compound  symmetry  method  result
tetragonal MgPd7As2Te2  I4/mmm  r2SCAN  unscreened plasma energy of free electrons 4.27 eV; least unscreened plasma energy over polarisations 2.92 eV; lowest plasmon 15.25 eV; plasmonic quality −ε1/ε2 at 633 nm 0.57; sunlight absorbed by an opaque piece 32 %; daylight through a 10 nm film 24 %
La3Au8Al3  C2/m  r2SCAN  unscreened plasma energy of free electrons 3.46 eV; least unscreened plasma energy over polarisations 2.76 eV; lowest plasmon 12.02 eV; plasmonic quality −ε1/ε2 at 633 nm 0.30; sunlight absorbed by an opaque piece 38 %; daylight through a 10 nm film 30 %
tetragonal CaHf2Pt2  I4/mmm  r2SCAN  unscreened plasma energy of free electrons 3.00 eV; least unscreened plasma energy over polarisations 2.76 eV; lowest plasmon 10.43 eV; plasmonic quality −ε1/ε2 at 633 nm 0.16; sunlight absorbed by an opaque piece 50 %; daylight through a 10 nm film 40 %
Ti2V2C3  C2/m  r2SCAN  unscreened plasma energy of free electrons 3.18 eV; least unscreened plasma energy over polarisations 2.76 eV; lowest plasmon 12.73 eV; sunlight absorbed by an opaque piece 45 %; daylight through a 10 nm film 26 %; width of hyperbolic range 0.00 eV